DFT results

Q: What does evGW0@r2SCAN give for AlTl2H5 (P4/mmm, No. 123)?
A: The calculated electronic band gap is 2.28 eV.

Q: What does DFT-r2SCAN give for Sc4AsSe3 (Cmmm, No. 65)?
A: The longest Se bond length in the first coordination shell is 2.821 Å.